Simulation summary

Q: What does DFT (r2SCAN) give for GdCaLiS₃ [C2/m]?
A: The electric field gradient (EFG) Vzz at lithium nuclei is -0.137 ×10²¹ V/m², the asymmetry parameter of the electric field gradient at Li is 0.37, the magnitude of the Li quadrupole coupling constant is 0.132 MHz, the frequency of the uppermost Li NQR line is 0.068 MHz, the electric field gradient (EFG) Vzz at calcium nuclei is 1.32 ×10²¹ V/m² and the asymmetry parameter of the electric field gradient at Ca is 0.91.

Task: estimate the DFT (r2SCAN) result for Sc₄GeN₂S [P6̄m2] (remark: metallic, and in good metals electrons carry most of the heat).
Answer: bulk-to-shear modulus ratio 1.43, longitudinal sound velocity 7.84 km/s, transverse sound velocity 4.72 km/s, Debye-averaged speed of sound 5.22 km/s, Debye temperature (ΘD) 632 K and minimum lattice thermal conductivity 1.6 W/(m K)

Task: estimate the r2SCAN + SOC result for ZrK₄Te₄ [P4₂/nmc].
Answer: r2SCAN+SOC band gap 2.39 eV

Q: What does DFT (r2SCAN) give for Pt₃Y₂Si₂ [Pbam]?
A: The n(Y 4d) per atom summed over filled states is 2.2, the mean energy of the filled yttrium 4d states measured from the Fermi level is -3.00 eV, the n(Pt 5d) per atom summed over filled states is 8.9, the mean energy of the filled platinum 5d states measured from the Fermi level is -3.97 eV, the n(Si 3p) per atom summed over filled states is 2.9 and the mean energy of the filled silicon 3p states measured from the Fermi level is -4.13 eV.